Computed values

[GGA-PBE] (110)-oriented orthorhombic Ti2N2O surface in Cmc2_1, film thickness 15.4 Å (remark: doubtful: it includes the strain energy of another functional's geometry): surface energy = 1.1 J/m2